Simulation summary

CsRbHCl in R3m | PET-OMat-S (machine-learned potential) (remark: without LO-TO splitting) | highest zone-center phonon frequency 517 cm-1